DFT results

When W on In's site next to interstitial O in bixbyite In2O3 in Ia-3 (charge +1, C1 symmetry, local vibrational mode: the highest of 5, mainly a stretch of W-O) is calculated with DFT (r2SCAN), the angle of the motion from a ⟨110⟩ direction (for the defect's O) is 15 degrees.